Calculated properties

compound & symmetry & method & remark & result \\
\hline
Sc$_{5}$Zr$_{7}$Ni$_{8}$Cu$_{4}$Sn$_{12}$ & #6 & DFT-r2SCAN & - & net magnetic moment μ 0.00 μ_B/atom \\
Li2HfN2 & P-3m1 & DFT-r2SCAN & - & shear modulus 129 GPa; Young's modulus (Y) 298 GPa \\
AgZn$_{2}$AlO$_{4}$ & #121 & DFT-r2SCAN & - & computed VBM–CBM gap 0.77 eV \\
Cu$_{2}$InAlTe$_{4}$ & #82 & a fit to the RPA's screening (on r2SCAN's bands) & - & inverse screening length 1.17 Å⁻¹ \\
Be31InPTe31 & P1 & DFT-HSE06 & - & computed VBM–CBM gap 2.57 eV \\
PbSiF$_{6}$ & #166 & G₀W₀@r2SCAN (with r2SCAN's spin-orbit coupling added) & - & computed min. direct gap (G0W0, incl. SOC) 9.32 eV; smallest vertical gap minus band gap by single-shot GW including spin-orbit effects 0.28 eV \\
Nd$_{4}$ZnP$_{4}$Te$_{5}$ & #82 & a learned potential, on a structure that the potential relaxed and DFT didn't & - & V$_{MLIP}$ (MLIP-relaxed geometry, not DFT-relaxed) 26.35 Å^3/atom; MLFF formation energy E$_{form}$ of the MLFF-optimised structure without DFT re-optimisation -1.045 eV atom⁻¹; MLP-predicted formation energy with respect to competing phases for a structure relaxed by the MLP only, without DFT 205 meV/atom \\
CuMn2CrO6 & C2/m & DFT-r2SCAN & - & V/N 12.1 Å^3/atom \\
Sr$_{3}$MoO$_{6}$ & #148 & r2SCAN+U & - & theoretical density 4.74 g cm⁻³; decomposition energy (negative if stable) 27 meV/atom \\
CaZnSi & #194 & DFT-r2SCAN & - & formation energy from the elements -0.53 eV atom⁻¹ \\
KSrCaNF$_{2}$ & #156 & DFT-r2SCAN & - & V/N 17.5 Å^3/atom \\
Y$_{2}$O$_{2}$(CO$_{3}$) & #15 & r2SCAN+D4 & - & theoretical density 4.65 g cm⁻³; decomposition energy (negative if stable) -68 meV/atom \\
Sr8Bi3SbO18 & P-1 & DFT-r2SCAN & - & V/N 15.2 Å^3/atom \\
ScZr$_{2}$HgB$_{5}$ & #164 & DFT-r2SCAN & - & theoretical density 7.33 g cm⁻³; decomposition energy (negative if stable) 24 meV/atom; cohesive energy 6.10 eV atom⁻¹; density of states at the Fermi level 0.31 per eV per atom \\
Ta$_{2}$FeIrGeSb & #31 & r2SCAN+rVV10 & - & K$_{0}$ 206 GPa \\
CuSiTe & #164 & r2SCAN+rVV10 & - & formation energy from the elements 0.12 eV atom⁻¹ \\
Ge$_{2}$VO$_{6}$ & #15 & r2SCAN+U & - & computed direct band gap 1.19 eV \\
Ca$_{4}$PBr$_{5}$ & #12 & r2SCAN+rVV10 & - & computed direct band gap 2.35 eV \\
Ba$_{4}$Ti$_{3}$O$_{10}$ & #15 & DFT-r2SCAN & - & K$_{0}$ 55 GPa \\
Zn3Ga6SnGe2As3P9 & Cm & DFT-PBEsol & - & K$_{0}$ 78 GPa \\
VO2F & P2/c & r2SCAN+rVV10 & - & computed VBM–CBM gap 2.00 eV \\
BaMn$_{3}$(P$_{2}$O$_{7}$)$_{2}$ (111) surface & #14 & r2SCAN+U & - & surface energy 0.75 J/m² \\
Y$_{18}$MnMo$_{5}$O$_{36}$ & #147 & r2SCAN+U & the magnetic order is undecided & net magnetic moment μ 0.05 μ_B/atom \\
Au2GaAl3 & Pn-3m & DFT-r2SCAN & - & theoretical density 8.28 g cm⁻³; decomposition energy (negative if stable) 2 meV/atom; cohesive energy 3.83 eV atom⁻¹; density of states at the Fermi level 0.29 per eV per atom \\
CsCdAlTe$_{3}$ (130) surface & #20 & r2SCAN+rVV10 & - & surface energy 0.20 J/m² \\
Zn2TiO4 & R-3 & r2SCAN+rVV10 & - & electron effective mass for density of states calculations 0.68 m_e; density of states effective mass of holes m$_{dh}$ 3.61 m_e; minimum interband spacing to the next-higher band over near-edge electron states 0.69 eV; effective electron mass m$_{n}$* in the direction of lowest mass 0.67 m_e; electron effective mass in the heaviest direction 0.73 m_e; splitting between the spin-up and spin-down conduction band minima 0.00 eV \\
InB4O6 & R-3 & DFT-r2SCAN & - & net magnetic moment μ 0.00 μ_B/atom \\
YCu$_{3}$Ti$_{4}$O$_{12}$ & #204 & DFT-r2SCAN & - & theoretical density 5.43 g cm⁻³; decomposition energy (negative if stable) 32 meV/atom; cohesive energy 6.09 eV atom⁻¹; density of states at the Fermi level 0.27 per eV per atom \\
CsSc$_{2}$S$_{3}$ & #164 & DFT-r2SCAN & - & net magnetic moment μ 0.00 μ_B/atom \\
CoBe$_{2}$Al$_{4}$ & #63 & DFT-r2SCAN & - & formation energy from the elements -0.15 eV atom⁻¹ \\
AgCuZnSiS$_{4}$ (110) surface & #82 & DFT-r2SCAN & - & surface energy 0.65 J/m² \\
Ta3Mo8N18 & Amm2 & DFT-r2SCAN & - & shear modulus 171 GPa; Young's modulus (Y) 423 GPa \\